EAM (force field) gives Fe9Pt2Pd (space group P4/mmm) (+4.5% biaxial strain parallel to (100)) a cell volume per atom of 11.7 Å³ per atom.